Calculated properties

## FrCdCl3 in Pm-3m, no. 221, +2.25% shear strain between [110] and [001]
DFT (r2SCAN) results
static relative permittivity: 9.8

## AgTe2S in Cm
vdW-DF3-opt2 results
DOS within ~0.2 eV of E_F: 0.432 states/eV per atom
Fermi velocity averaged over the Fermi surface: 4.672 10⁵ m/s

## K2TlTaSe4 in I-42m, no. 121
TPSS results
theoretical bandgap energy: 2.24 eV

## Lu2IrNi3 in R-3m, no. 166
DFT (r2SCAN) results
formation energy per atom: -0.62 eV atom⁻¹

## chalcopyrite BeGeN2, +2.4% biaxial strain in the (001) plane, other dimensions held
PET-OMat-S (machine-learned potential) results
strain-induced change in total energy: 14.10 meV atom⁻¹
average in-plane normal stress (+ tensile, − compressive): 9.520 GPa

## Sr3Ca3CoCu2Al3 in Cm, no. 8
hybrid DFT (HSE06) results
DOS within ~0.4 eV of E_F: 0.716 states/eV per atom

## MoPtNi2 in Pmm2, no. 25
DFT (r2SCAN) results
density: 13.17 g cm⁻³
average nearest-neighbour interatomic distance: 2.547 Å
a: 2.693 Å
unit-cell parameter b: 4.256 Å
lattice constant c: 4.492 Å
mean bond length between the Pt site and its 12 nearest neighbours: 2.641 Å

## LiZrIrPb in F-43m, no. 216, on the lattice of LiZrIrSn
TM results
theoretical bandgap energy: 1.62 eV

## TiOs2Sn in Fm-3m
DFT (LDA) results
DOS within ~0.2 eV of E_F: 0.069 states/eV per atom
G_VRH: 126.1 GPa
aggregate Young's modulus Y (VRH): 327.7 GPa
elastic stiffness coefficient c11: 431.7 GPa
elastic stiffness coefficient c12: 191.9 GPa
elastic stiffness coefficient c44: 130.5 GPa

## LiN3 in C2/m
DFT (PBEsol) results
Γ-point frequency of the computational cell's topmost phonon branch: 2196 cm⁻¹

## ordered GeS0.2Se0.6Te0.2 in R3m, no. 160, -0.5% biaxial strain in the (0001) plane
DFT (r2SCAN) results
a: 3.926 Å
lattice constant c: 53.95 Å
density: 5.254 g cm⁻³
average nearest-neighbour interatomic distance: 2.635 Å
minimum first-shell distance around Te: 2.751 Å
d_max from Te to its first coordination shell: 3.278 Å

## ordered Mg0.375Zn0.625S0.625Te0.375 in P3m1, no. 156
DFT (PBEsol) results
remark: without LO-TO splitting
highest-frequency Γ mode without LO–TO splitting: 377 cm⁻¹